Simulation summary

Task: estimate the MACE-MPA-0 (machine-learned potential) result for TiNbMoCo [F-43m].
Answer: volume 15.1 A^3/atom